CO2 adsorbed on Si0.5Ge0.5(100), with OH on each dimer's Si and H on its Ge, on alternate sides of the row, coverage 0.82 per nm², intact by r2SCAN+rVV10 (remark: one random arrangement of the alloy; at best metastable, as a reacted form is lower in r2SCAN+rVV10) => shortest O-H···O hydrogen bond length, from surface H to acceptor O 2.01 Å, maximum change in C–O bond length upon adsorption 0.005 Å
tricarbonyl(1,3-cyclohexadiene)ruthenium adsorbed on 4H-SiC(0001), with one OH on each top Si atom, undissociated, 1.02 molecules/nm² by r2SCAN+rVV10 (remark: an idealized termination) => shortest O-H···O hydrogen bond length, from surface H to acceptor O 2.30 Å
CH$_3$F on amorphous SiO$_2$ with 4.1 OH/nm², undissociated, 0.69 molecules/nm² by r2SCAN+rVV10 (remark: one small patch, and a learned potential made the glass; the surface is metastable, as it has a lower form) => shortest H-bond distance r(H···F), surface O-H donor 1.86 Å, maximum change in C–F bond length upon adsorption 0.037 Å, maximum change in C–H bond length upon adsorption -0.004 Å
aniline adsorbed on bare α-MoO3(010), coverage 0.77 per nm², intact by r2SCAN+rVV10 (remark: the gap nearly closes, so it's sensitive to the cell and method) => closest H···O hydrogen-bonding contact, adsorbate N-H as donor 2.28 Å, maximum change in C–N bond length upon adsorption -0.043 Å, largest change in C–C bond distance upon adsorption 0.016 Å
ClF$_3$ on mixed F/NH-terminated β-Si$_3$N$_4$(0001), 6.0 F and 6.0 NH per nm², undissociated, 0.67 molecules/nm² by r2SCAN+rVV10 => shortest H-bond distance r(H···F), surface N-H donor 2.16 Å, maximum change in Cl–F bond length upon adsorption 0.049 Å
dicobalt hexacarbonyl tert-butylacetylene adsorbed on Si(100)-(2×1), with one OH and one H on each dimer, and every OH on the same side of the row, undissociated, 0.42 molecules/nm² by r2SCAN+rVV10 => shortest O-H···O hydrogen bond length, from surface H to acceptor O 1.98 Å, maximum change in Co–C bond length upon adsorption 0.010 Å
NH$_3$ on AlN(10-10) (F on every top Al, H on every top N, one each), undissociated, 1.08 molecules/nm² by r2SCAN+rVV10 => shortest N-H···N hydrogen bond length, from surface H to acceptor N 1.94 Å, maximum change in N–H bond length upon adsorption 0.002 Å
HCl on the fluorinated rutile SnO$_2$(110) surface carrying 4.7 terminal and 4.7 bridging F atoms per nm², undissociated, 0.78 molecules/nm² by r2SCAN+rVV10 => closest H···F hydrogen-bonding contact, adsorbate Cl-H as donor 1.96 Å, maximum change in Cl–H bond length upon adsorption 0.013 Å
atomic Cl adsorbed on θ-TaN(0001), with a full layer of NH in the places of the next N, surface coverage 1.12 /nm² by r2SCAN+rVV10 (remark: an idealized termination) => shortest H-bond distance r(H···Cl), surface N-H donor 2.09 Å
hydroxylated α-Al$_2$O$_3$(0001) (15.3 bridging OH per nm²) with adsorbed PCl$_3$, undissociated, 0.73 molecules/nm² by r2SCAN+rVV10 (remark: at best metastable, as a reacted form is lower in r2SCAN+rVV10) => shortest H-bond distance r(H···Cl), surface O-H donor 2.39 Å, maximum change in P–Cl bond length upon adsorption 0.040 Å
tBuCOOH adsorbed on TiN(111), with a full layer of NH in the places of the next N, undissociated, 1.08 molecules/nm² by r2SCAN+rVV10 (remark: an idealized termination) => closest H···N hydrogen-bonding contact, adsorbate O-H as donor 1.91 Å, maximum change in O–H bond length upon adsorption 0.028 Å, maximum change in C–O bond length upon adsorption -0.020 Å
RuO4 adsorbed on hydroxylated anatase TiO2(001), with 4.7 terminal OH per nm², coverage 0.78 per nm², intact by r2SCAN+rVV10 (remark: the real surface's reconstruction is left out) => shortest O-H···O hydrogen bond length, from surface H to acceptor O 1.98 Å, maximum change in Ru–O bond length upon adsorption 0.009 Å
HBr adsorbed on a free monolayer of WS2, coverage 0.72 per nm², intact by r2SCAN+rVV10 => closest H···S hydrogen-bonding contact, adsorbate Br-H as donor 2.48 Å, maximum change in Br–H bond length upon adsorption 0.010 Å
F adatom on mixed NH$_2$/NH$_3$-terminated GaN(0001), 3:1 NH$_2$:NH$_3$ on the top Ga atoms, surface coverage 0.95 /nm² by r2SCAN+rVV10 (remark: the slab has an unscreened polarization field; at best metastable, as a reacted form is lower in r2SCAN+rVV10) => shortest H-bond distance r(H···F), surface N-H donor 1.33 Å
HF adsorbed on bare tetragonal SrTiO3(001), TiO2-ended, coverage 0.83 per nm², intact by r2SCAN+rVV10 (remark: the real surface's reconstruction is left out; at best metastable, as a reacted form is lower in r2SCAN+rVV10) => closest H···O hydrogen-bonding contact, adsorbate F-H as donor 1.61 Å, maximum change in F–H bond length upon adsorption 0.039 Å
SiH3(NMe2) adsorbed on amorphous Si2N2O with 1.7 NH2, 3.4 OH and 3.4 NH per nm², undissociated, 0.85 molecules/nm² by r2SCAN+rVV10 (remark: one small patch, and a learned potential made the glass; the surface is metastable, as it has a lower form) => shortest N-H···N hydrogen bond length, from surface H to acceptor N 2.03 Å, maximum change in Si–N bond length upon adsorption 0.015 Å, maximum change in C–N bond length upon adsorption 0.011 Å